DFT results

| compound | symmetry | system | theory | remark | result |
|---|---|---|---|---|---|
| the reaction MoH2(EtCp)2(g) + 4 chd(g) → Mo(s) + 4 C6H6(g) + 7 C2H4(g) | - | chd: 1,3-cyclohexadiene | ωB97M(2) with measured sublimation enthalpies | the same calculation in ωB97M-V missed its lab check | 298 K reaction enthalpy 1.64 eV |
| dissociative electron attachment to gas-phase In(NH2)3 producing In(NH2)2⁻ and NH2 | - | - | PBE0-D3(BJ)//ωB97X-D3(BJ) | not checked against measurements | 0 K thermochemical threshold energy 1.20 eV |
| amorphous phase of In-Ga-Zn-O with 5:1:6 cation stoichiometry | - | Zn atom (bonded to 5 O; 3.23 Å from the defect) at interstitial H (charge -1; as H on metal; nearest metals In at 1.9 Å, In at 1.9 Å, In at 2.8 Å, Zn at 3.0 Å and Zn at 3.2 Å) | HSE06 on r2SCAN geometries | such values missed their lab check; a learned potential made the glass; usually not the lowest form at this charge | zinc-67 quadrupolar coupling C_Q -20.1 MHz |
| dissociative (e,2e) ionization of gas-phase Zn(NH2)2 to NH2⁺ and neutral Zn(NH2) | - | - | r2SCAN-D4//ωB97X-D3(BJ) | not checked against measurements | 0 K thermochemical threshold energy 14.52 eV |
| amorphous In-Ga-Zn oxide (In:Ga:Zn = 1:1:4) | - | O atom (neighbours Zn at 1.91 Å (which has 4 O), Zn at 1.94 Å (4 O), Zn at 1.95 Å (3 O), Zn at 2.09 Å (4 O); 3.51 Å from the defect) at an O vacancy (charge +1; the missing O was bonded to 4 Zn; nearest metals Zn at 1.9 Å, Zn at 2.1 Å, Zn at 2.3 Å, Zn at 3.1 Å and In at 3.5 Å) | r2SCAN meta-GGA | a learned potential made the glass; this form is never the stable one in HSE06 | site-projected s spin magnetisation (PAW sphere) 0.004 electrons; p component of the local spin magnetization in the PAW sphere 0.040 electrons |
| aqueous Si-O scission with HF as the etching species (SiF3-OSi(OH)F2 cluster for SiO2) | - | with 3 extra explicit water molecules and 1 M etchant, via an associative route | r2SCAN-D4/SMD//B3LYP-D4 | this method missed its lab check; in ωB97M-V/SMD it lies below a neighboring minimum, so is no barrier from that side | free energy of the H-transfer transition state TS3 relative to the isolated reactants at 25 °C -11.6 kJ mol⁻¹ |
| OH-terminated amorphous SiO2 (4.1 OH nm⁻²) | - | reaction C5H13O2Si* + H2O → C5H14O3Si + H* at a full inhibitor layer of trimethoxy(propyl)silane (bound by Si(nPr)(OMe)3 + H* → SiC5H13O2* + CH4O; 2.8 per nm²), 1.45 nm² supercell, gas pressure 10 Pa | transition-state theory on HSE06-D3(BJ)//r2SCAN+rVV10 | r2SCAN+rVV10 missed its lab check on layers' densities and losses; one patch of a glass that a learned potential made; the slab has a lower form | Arrhenius Ea of the reaction from the adsorbed state at 250 °C 1.34 eV; log10 of the forward rate constant from the adsorbed state (s⁻¹) at 250 °C -1.5; log10(k_rev/s⁻¹) at 250 °C 4.5; lg of the reactive collision probability at the surface at 250 °C -14.9 |
| alpha-Al2O3 | R-3c | point defect Ru_i, charge state -2 | r2SCAN meta-GGA | - | Q_O (Bader, single atom at r = 2.7 Å from the defect centre) -1.67 e; Q_O (Bader, single atom at r = 2.8 Å from the defect centre) -1.67 e; Q_Al (Bader, single atom at r = 2.8 Å from the defect centre) 2.51 e; average Bader charge of 2 O atoms 2.9 Å from the defect center -1.66 e; average Bader charge of 2 O atoms 3.0 Å from the defect center -1.66 e; average Bader charge of 2 O atoms 3.1 Å from the defect center (lower-valued of 2 types at that distance) -1.67 e |
| bare Cu(111) | - | reaction Ru(dmbd)(CO)3 → Ru(dmbd)(CO)2* + CO* (Ru(dmbd)(CO)3 = tricarbonyl(2,3-dimethylbutadiene)ruthenium) at a full inhibitor layer of acetylacetone (enol) (bound by Hacac → C5H7O2* + ½ H2; 2.7 per nm²), less one molecule per cell,, 1.48 nm² cell | optB88-vdW//r2SCAN+rVV10 | not checked against measurements; from a constrained structure, not a true saddle; the inhibitors move aside, over an unknown barrier | ΔE‡ relative to the separated reactants -0.57 eV; transition-state energy relative to the adsorbed state 0.58 eV |
| cleavage of bromine from surface-bound SiBr3CH3, with SiBr2CH3 and Br both staying adsorbed, on Mo3Si(110) terminated by silicon | - | - | harmonic transition-state theory on rev-vdW-DF2 | this method missed its lab check on barriers; an adsorbed state has a lower form, perhaps behind a barrier; DFT didn't follow the whole path | log10(kf/s⁻¹) at 200 °C 10.4; log10(kf/s⁻¹) at 300 °C 10.8; log10(kf/s⁻¹) at 400 °C 11.0 |
| adsorbate-free wurtzite-type ZnO(10-10) | - | etch step CHF3(g) → CHF2 (on 1 O) + F (on 2 Zn) (CHF3 breaking its C-F bond), A_cell = 1.34 nm² | r2SCAN+rVV10 | not checked against measurements | adsorption energy E_ads before reaction (negative = exothermic) -0.62 eV; product energy relative to the separated reactants -1.16 eV |
| rutile SnO2 | - | In_Sn-F_O associate, charge 0, atom: F with 2 Sn at 2.15 to 2.16 Å, 1 In at 2.29 Å and 1 O at 2.67 Å, part of the defect | r2SCAN meta-GGA | - | ground-state q_Bader(F) -0.79 e |
| amorphous phase of In-Ga-Zn-O with 2:1:1 cation stoichiometry | - | In atom (bonded to 6 O; to 4 O without the defect; 3.04 Å from the defect) at interstitial H (charge -1; as a hydroxyl; nearest metals Zn at 2.3 Å, In at 2.6 Å, In at 2.7 Å, In at 3.0 Å and In at 3.0 Å) | LAK on r2SCAN geometries | such values missed their lab check, which had only other elements; a learned potential made the glass; it may ionize in a larger cell; metals trap two of the electrons, and in HSE06 such forms are almost never as stable as charge +1 | indium-115 quadrupolar coupling C_Q -177 MHz |
| aqueous-phase oxidation of SiH(OH)2-GeH3 (a cluster representing SiGe) at the Si-Ge bond by the HO2⁻ ion | - | stepwise oxidative pathway, 1 M etchant, 3 added explicit waters | r2SCAN-D4/SMD//B3LYP-D4 | this method missed its lab check; the change with temperature is unreliable; ωB97M-V's barriers for Ge and SiGe are far above those from measured etch rates | log10 of the reaction rate per bond in 1/s from the Eyring equation at 80 °C with 1 M etchant 8.0 |
| cleavage of bromine from surface-bound Al(CH3)BrCl, with Al(CH3)Cl and Br both staying adsorbed, on Al3Ti(110) terminated by aluminum | - | - | optB88-vdW//rev-vdW-DF2 | the same calculation in rev-vdW-DF2 missed its lab check; the top lies below the separated reactants or products | activation energy from the adsorbed reactant 0.13 eV; TS energy vs. gas-phase reactant -1.67 eV |
| B19 MoRh | Pmma | r2SCAN structure, axes b < a < c | r2SCAN + spin-orbit coupling + Boltzmann transport with a constant mean free path | the same calculation in r2SCAN missed its lab check; the lattice has imaginary phonons at 295 K in one or more functionals | ordinary RH (B ∥ a, B → 0, 295 K) 1.74 ×10⁻¹⁰ m³/C; normal Hall coefficient at 295 K (low field along b, negative for n-type conduction) 2.00 ×10⁻¹⁰ m³/C; weak-field ordinary Hall constant at 295 K for a c-axis field (positive if hole-like) 0.633 ×10⁻¹⁰ m³/C; 295 K ordinary Hall coeff. (low field, avg. over directions, − for electrons, + for holes) 1.46 ×10⁻¹⁰ m³/C |